Q: What does HSE06 give for B on Si's site in 3C-SiC (space group F-43m)?
A: The nearest-neighbour B–C distance, charge state 0 is 1.74 angstrom and the off-center displacement of B (charge state 0) is 0.02 angstrom.